Calculated properties

Cr2Mg2O7 (#12)
functional: GGA-PBEsol
net magnetic moment μ: 0.18 μB per atom

Fe2Ir (C2/m), (110) surface, 5.3 Å film
functional: HISS
work function: 4.28 eV

BaPdI4O12 (P1), F substituting for O (site 4 of 12), 4.17% F
functional: r²SCAN
cell spin magnetic moment: 1 Bohr magnetons

ytterbium oxybromide (#129), freestanding sheet, 3-layer-thick film
functional: sX-LDA
remark: 4f levels left out
CBM depth below vacuum: 2.65 eV

In7P2As2Sb3 (#1), point defect V_In^{×} (site 6 of 7), 28-atom supercell, elemental reference states
functional: MS-B86bl
remark: doubtful: it includes the strain energy of another functional's geometry
E_f: 2.54 eV

TaSc4PN4 (#71)
functional: MACE-MPA-0 (machine-learned potential)
G_VRH: 130.5 GPa
Young's modulus (Voigt–Reuss–Hill average): 317.0 GPa
Γ-point frequency of the computational cell's topmost phonon branch: 524.0 cm⁻¹
mixing energy relative to Sc4TaN5 and Sc4TaP5 in the Immm structure: 145.3 meV atom⁻¹
Voigt-Reuss-Hill Poisson ratio ν_VRH: 0.215
longitudinal wave speed c_L in a polycrystal: 7.744 km s⁻¹

In4AlP2Sb3 (C2), (100) surface, 4.9 Å film
functional: GGA-PBEsol
VBM depth below vacuum: 4.47 eV

SnGeSe4 (#15), freestanding sheet, 1-layer-thick film
functional: rVV10
VBM depth below vacuum: 5.94 eV

Ag4Ca2Ba2TeS3F4 (#107)
functional: DD-r²SCANH
calculated electronic band gap: 2.49 eV

austenite (iron)
functional: WC
electronic DOS in a window of about ±0.4 eV centered on the Fermi energy: 1.348 states/eV per atom
spin polarisation in the vicinity of the Fermi level: -43.90 %
largest local magnetic moment (spin contribution): 2.641 Bohr magnetons
measured: ordered moment 0.7 μB (γ, for Fe, neutron diffraction)

InAg2Au (#119), point defect Cd_In, substituted fraction x = 1/8
functional: PET-OMAD-S (machine-learned potential)
ΔE_sub: -0.02 eV

SbSe2 (#12), freestanding sheet, 2-layer-thick film
functional: HSE12s
calculated minimum vertical band gap: 1.946 eV